Computed values

Formula	Symmetry	System	Theory	Result
GaRb2BS4	Fddd	-	r2SCAN+rVV10	hole mass along the a-axis 1.4 m_0; hole effective mass along the b axis 1.8 m_0; hole effective mass along [001] 22 m_0
Ta2PbLi2O7	I4/mmm	-	r2SCAN meta-GGA	elastic stiffness constant C11 359 GPa; elastic stiffness constant C12 105 GPa; elastic stiffness constant C13 70.0 GPa; elastic stiffness constant C33 99.9 GPa; elastic stiffness constant C44 84.2 GPa; elastic stiffness constant C66 87.2 GPa
Ir2NbScSb2	Pmn2_1	-	r2SCAN meta-GGA	absolute value of eQV_zz/h at the niobium nucleus 8.38 MHz; max. NQR freq. (Nb) 1.33 MHz
Al3Ga4InSr2	P-4m2	-	r2SCAN meta-GGA	number of electrons in occupied 4p states per Ga atom 2.5; centre of gravity of the occupied Ga 4p states with respect to the Fermi energy -3.11 eV; number of electrons in occupied 3p states per Al atom 2.2; centre of gravity of the occupied Al 3p states with respect to the Fermi energy -3.54 eV
Zn9SrBa2	R-3m	-	r2SCAN meta-GGA	abs. cross section per particle volume (small sphere in water, 400–700 nm) 17 μm²/μm³; abs. cross section per particle volume (small sphere in water, 700–1350 nm) 5.9 μm²/μm³
Ga3Cu2Ca	P6/mmm	-	r2SCAN meta-GGA	real permittivity ε′ at 633 nm -14; absorptive part ε2 of the complex permittivity for 633 nm light 15
Na2TlSnBr6	R3	-	HSE06 hybrid DFT	magnitude of the largest Sn magnetic moment within atomic spheres 0.24 Bohr magnetons
Ag2Pd6La3	Im-3m	-	r2SCAN meta-GGA	number of electrons in occupied 5d states per La atom 2.1; centre of gravity of the occupied La 5d states with respect to the Fermi energy -2.46 eV; number of electrons in occupied 4f states per La atom 0.2; centre of gravity of the occupied La 4f states with respect to the Fermi energy -2.65 eV; number of electrons in occupied 4d states per Pd atom 9.3; centre of gravity of the occupied Pd 4d states with respect to the Fermi energy -2.92 eV
Ag2IrMg3	Cmmm	-	r2SCAN meta-GGA	volume 16.8 Å3/atom
NaHoWO8Se	I-4	-	r2SCAN meta-GGA	ΔHf -2.23 eV atom⁻¹
GaPtRuTi	I-4m2	99Ru Mössbauer spectrum	r2SCAN meta-GGA	Ru isomer shift relative to Ru metal -0.40 mm/s; ruthenium nuclear quadrupole coupling e²Qq 0.31 mm/s; electric field gradient (EFG) Vzz at ruthenium nuclei 4.01 ×10²¹ V/m²; electric field gradient asymmetry η at the ruthenium nucleus 0.00
In2Tl3RbBr6	C2/m	-	r2SCAN+rVV10	energy above the convex hull 50 meV per atom; energy of cohesion 2.85 eV atom⁻¹; ρ_calc 5.36 g/cm^3; formation energy with SOC -0.965 eV atom⁻¹
Ce5Li5Si4N12	P-4b2	-	r2SCAN meta-GGA	electron effective mass in the ab plane 5.7 m_0; electron m* (∥ c) 4.1 m_0
SnPd3Sb	Cm	121Sb Mössbauer spectrum	r2SCAN meta-GGA	Sb IS vs. InSb 0.30 mm/s; antimony nuclear quadrupole coupling e²Qq -4.30 mm/s; electric field gradient (EFG) Vzz at antimony nuclei 9.81 ×10²¹ V/m²; electric field gradient asymmetry η at the antimony nucleus 0.24
Ru3La2Si5	Ibam	-	r2SCAN meta-GGA	unscreened free-carrier plasma energy ħω_p 1.81 eV; smallest eigenvalue of the unscreened plasma frequency tensor 1.43 eV; lowest plasmon energy 16.22 eV; αs (opaque sample) 51 %; visible light transmittance of a 10 nm film 28 %; bandwidth of hyperbolic dispersion 0.00 eV
CrRbFr2F6	Fm-3m	-	r2SCAN+U	electric field gradient (EFG) Vzz at francium nuclei 0.00 ×10²¹ V/m²; electric field gradient (EFG) Vzz at rubidium nuclei 0.00 ×10²¹ V/m²; electric field gradient (EFG) Vzz at chromium nuclei 0.00 ×10²¹ V/m²; electric field gradient (EFG) Vzz at fluorine nuclei 7.25 ×10²¹ V/m²; electric field gradient asymmetry η at the fluorine nucleus 0.00
VAlLa3S7	P6_3	-	r2SCAN meta-GGA	electron effective mass in the ab plane 20 m_0; electron m* (∥ c) 2.3 m_0
C8H4Cl12CuN6	P-1	-	r2SCAN+rVV10	energy above the convex hull 197 meV per atom; energy of cohesion 4.00 eV atom⁻¹; ρ_calc 2.11 g/cm^3
MgNb3Ru4	I4/mmm	-	r2SCAN meta-GGA	elastic shear modulus 99.5 GPa; Young modulus 261 GPa; ν 0.31; ρ_calc 9.53 g/cm^3; bulk modulus B 228 GPa; universal anisotropy 0.02
PdCuF4	Pc	-	HSE06 hybrid DFT	calculated Eg 3.82 eV
perovskite SnMnO3	Pnma	-	r2SCAN+U	avg. Bader vol. (Mn) 10.3 Å³; avg. Bader vol. (Sn) 9.7 Å³; avg. Bader vol. (O) 12.5 Å³
Al7Pd4Y3	C2/m	-	r2SCAN meta-GGA	unscreened free-carrier plasma energy ħω_p 3.56 eV; smallest eigenvalue of the unscreened plasma frequency tensor 2.35 eV; lowest plasmon energy 14.99 eV; quasi-static Q_LSPR (−ε1/ε2) at 633 nm 0.49; αs (opaque sample) 36 %; visible light transmittance of a 10 nm film 28 %
C10H16ClN3O3	P-1	-	r2SCAN+rVV10	density of states effective mass for electrons 12 m_0; electron effective density of states (Nc) at 300 K 1e+21 cm^-3; gap to the next-higher conduction band 0.10 eV; hole mass 4.4 m_0; hole DOS mass mdh 4.3 m_0; effective valence band density of states (300 K) 2.2e+20 cm^-3
In3ZnSr4	P4/mmm	-	r2SCAN meta-GGA	number of electrons in occupied 3d states per Zn atom 10; centre of gravity of the occupied Zn 3d states with respect to the Fermi energy -7.09 eV; number of electrons in occupied 5s states per In atom 1.6; centre of gravity of the occupied In 5s states with respect to the Fermi energy -5.14 eV; number of electrons in occupied 5p states per In atom 2.7; centre of gravity of the occupied In 5p states with respect to the Fermi energy -1.18 eV
Sc8CP3Se4	R-3m	-	r2SCAN meta-GGA	plasma energy 3.71 eV; rms band velocity at the Fermi level 5.37 ×10⁵ m/s; figure of merit ρ0λ 19.8 ×10⁻¹⁶ Ω m²; minimum plasma energy ħω_p 3.02 eV; plasma frequency along the direction where it is highest 4.01 eV; product of resistivity and electron mean free path along the most favourable axis 17.1 ×10⁻¹⁶ Ω m²
La6Rh3Sn	P21/m	-	r2SCAN meta-GGA	electric field gradient (EFG) Vzz at tin nuclei 3.21 ×10²¹ V/m²; electric field gradient asymmetry η at the tin nucleus 0.47
BaGe2As2	P4_2mc	-	r2SCAN+rVV10	bulk modulus B 52 GPa
Na4TmSc3Se8	R-3m	-	r2SCAN meta-GGA	energy separation ΔE to the next valence band 0.00 eV
Ga6Sc2La	P6/mmm	-	r2SCAN meta-GGA	absolute value of eQV_zz/h at the scandium nucleus 3.83 MHz; max. NQR freq. (Sc) 0.821 MHz; electric field gradient (EFG) Vzz at gallium nuclei -3.09 ×10²¹ V/m²; electric field gradient asymmetry η at the gallium nucleus 0.12; absolute value of eQV_zz/h at the gallium nucleus 12.8 MHz; max. NQR freq. (Ga) 6.40 MHz
La2CaGeO6	R-3	-	r2SCAN meta-GGA	ΔHf -3.11 eV atom⁻¹
NbAg3I2F6	C2/m	-	HSE06 hybrid DFT	calculated min. direct gap 3.34 eV; calculated band-gap energy (incl. SOC) 3.27 eV; calculated lowest direct bandgap including spin-orbit interaction 3.31 eV
type-II clathrate Ge	Fd-3m	-	r2SCAN with spin–orbit coupling	spin-splitting energy ΔE (VB) 0.00 meV; linear-in-k valence-band spin-splitting parameter 0.00 eV Å; conduction-band spin splitting 0.00 meV; SOC-induced spin-splitting parameter α (conduction band) 0.00 eV Å